crystal & space group & method & hole eff. mass (12° from [10−1]) [m_0] & hole eff. mass (19° from [101]) [m_0] & hole effective mass along the b axis [m_0] \\
\hline
Ba3CoO4 & C2/c & r2SCAN+U & 3.3 & 7.2 & 18 \\